Calculations on AlGaAs2 (space group P3m1) with PBEsol yield a hole mass (harmonic mean over directions) of 0.167 m_e.
With r2SCAN, we obtain for ScCu3Al2O6 (space group C2/m) (remark: doubtful) a hole mass (harmonic mean over directions) of 3.268 m_e.
With TASK, we obtain for Mo3WO8 (space group P-6m2) a hole mass (harmonic mean over directions) of 0.564 m_e.
Calculations on Cd8S5Se3 (space group P3m1) with WC yield a hole mass (harmonic mean over directions) of 0.327 m_e.
Calculations on AlGa5P3As3 (space group Pmm2) (+1% uniaxial deformation along [001]) with PBE yield a hole mass (harmonic mean over directions) of 0.172 m_e.
Calculations on SrAgAs (space group P4_2/mmc) with r2SCAN yield a hole mass (harmonic mean over directions) of 0.594 m_e.
Calculations on Al4AsP3 (space group P-43m) with PBE yield a hole mass (harmonic mean over directions) of 0.312 m_e, a shear modulus (Hill average) of 46.26 GPa, a Young's modulus (Hill average) of 115.9 GPa, an elastic constant C11 of 120.4 GPa and an elastic constant C12 of 56.91 GPa.
Calculations on SnTi2SiO8 (space group Pmmm) (pressure: 8 GPa) with PBEsol yield a hole mass (harmonic mean over directions) of 1.777 m_e.
Measurements on unstrained Se (trigonal, P3121) find a hole mass of 1.4 m_e (density-of-states). With r²SCAN+D3(BJ), we obtain for trigonal selenium (space group P3_221) (-2.25% uniaxial deformation along [11-20]) (remark: doubtful) a hole mass (harmonic mean over directions) of 0.375 m_e.
With PBE, we obtain for chalcopyrite magnesium silicon phosphide a hole mass (harmonic mean over directions) of 0.345 m_e.
With r2SCAN, we obtain for SnGeN2 (space group Ima2) (under biaxial strain of -0.75% in the (001) plane) a hole mass (harmonic mean over directions) of 0.575 m_e, an energy relative to the unstrained cell of 1.426 meV/atom and a mean in-plane stress, positive in tension of -1.905 GPa.
Calculations on GaSc5N6 (space group C2/m) with PBE yield a hole mass (harmonic mean over directions) of 0.418 m_e.
With LDA, we obtain for SnS2 (space group I-42d) (+2.4% shear strain between [001] and [110]) a hole mass (harmonic mean over directions) of 0.415 m_e, an energy relative to the unstrained cell of 0.931 meV/atom and a shear stress of 0.502 GPa.
With PBE, we obtain for Al2Sc3N5 (space group R-3m) (under biaxial strain of +0.8% in the (0001) plane) a hole mass (harmonic mean over directions) of 0.446 m_e, an energy relative to the unstrained cell of 2.001 meV/atom and a mean in-plane stress, positive in tension of 4.050 GPa.
Calculations on W2ZnCdO8 (space group P2) (+1.2% uniaxial deformation along [100]) with PBEsol (remark: doubtful) yield a hole mass (harmonic mean over directions) of 1.066 m_e.
Calculations on TiZrSr2O6 (space group Amm2) (pressure: 2 GPa) with LDA+U yield a hole mass (harmonic mean over directions) of 1.681 m_e.
With PBEsol, we obtain for InSc2F9 (space group Cmmm) (remark: doubtful) a hole mass (harmonic mean over directions) of 3.664 m_e.
With optB88-vdW, we obtain for Te3MoO12 (space group R-3) (under biaxial strain of -0.5% in the (0001) plane) (remark: doubtful) a hole mass (harmonic mean over directions) of 2.072 m_e.
With PBEsol, we obtain for TiS2 (space group I-42d) (remark: doubtful) a hole mass (harmonic mean over directions) of 3.228 m_e.
With r2SCAN, we obtain for BaCd2P2 (space group P-3m1) (+1% biaxial strain in the (11-20) plane, other dimensions held) a hole mass (harmonic mean over directions) of 0.187 m_e.
With LDA, we obtain for ZrCl4 (zirconium tetrachloride) (space group P2/c) (-1% uniaxial deformation along [100]) (remark: doubtful) a hole mass (harmonic mean over directions) of 1.748 m_e.
Calculations on SnTiSr2O6 (space group I4/m) (under uniaxial strain of +3% in the [001] direction, other dimensions fixed) with PBE (remark: doubtful) yield a hole mass (harmonic mean over directions) of 1.608 m_e.
Calculations on CdZn2Te3 (space group Cmc2_1) with LDA yield a hole mass (harmonic mean over directions) of 0.177 m_e.
Calculations on CaTiO3 (calcium titanate) (space group Pm-3m) (cell parameters taken from PbTiO3) with GLLB-SC (remark: doubtful) yield a hole mass (harmonic mean over directions) of 1.477 m_e.
With r2SCAN, we obtain for AlPO4 (aluminium phosphate) (space group I-4) a hole mass (harmonic mean over directions) of 4.385 m_e.
With PBEsol, we obtain for YNbO4 (yttrium niobate) (space group P-4m2) (pressure: 8 GPa) a hole mass (harmonic mean over directions) of 1.288 m_e.
Calculations on InYSr2Se5 (space group Cmc2_1) with PBEsol yield a hole mass (harmonic mean over directions) of 0.519 m_e.
With PBEsol, we obtain for MgGeN2 (magnesium germanium nitride) (space group R-3m) a hole mass (harmonic mean over directions) of 0.702 m_e, a shear modulus (Hill average) of 152.8 GPa, a Young's modulus (Hill average) of 364.5 GPa, an elastic constant C11 of 454.1 GPa and an elastic constant C12 of 113.6 GPa.
Calculations on AlLuLa2O6 (space group R-3) with PBEsol (remark: doubtful) yield a hole mass (harmonic mean over directions) of 1.219 m_e.
Calculations on TiHfSi2O8 (space group Pmmm) ((010) in-plane biaxial strain of -4.5%, no out-of-plane cell relaxation) with GLLB-SC yield a hole mass (harmonic mean over directions) of 2.405 m_e.
With r2SCAN, we obtain for MoW3S8 (space group Imm2) a hole mass (harmonic mean over directions) of 0.629 m_e.
With mBJ, we obtain for MgZnIn4O8 (space group F-43m) (remark: doubtful) a hole mass (harmonic mean over directions) of 2.152 m_e.